Computed values

| Formula | Symmetry | Functional | N(E) within ~0.2 eV of E_F [states/eV per atom] |
|---|---|---|---|
| HfNb2VC4 | I4/mmm | optPBE-vdW | 0.404 |